First-principles data

When RhCoMn₂As₂ [#6] is calculated with r2SCAN, the B0 is 120 GPa.
We ran r2SCAN on Zn₅Rh₆Cr [#65] and found that its maximum local moment m_max is 2.57 μB, its net magnetization is 0.17 T, its absolute value of the spin polarization at EF is 22 % and its E(lowest non-FM order) − E(FM) is 9 meV per magnetic atom.
When Cu₂SrGeS₄ [#121] is calculated with HSE06, the calculated minimum direct band gap is 1.97 eV.
When NaMo₂P₄O₁₄ [#1] is calculated with r2SCAN+U, the cell volume per atom is 13.1 Å3/atom.
When CaC₂O₂N₂ [#161] is calculated with r2SCAN, the net magnetic moment μ is 0.00 Bohr magnetons per atom.
We ran r2SCAN on Bi₂Mg₂La [#164] and found that its ΔHf is -0.65 eV per atom.
We ran r2SCAN on MgCuAs [P4/nmm] and found that its first-step sulfur uptake by weight of starting material is 14.8 %.
When HfK₂Si₃O₉ [#176] is calculated with DD-RSH-CAM with spin-orbit coupling, the calculated band-gap energy is 9.15 eV.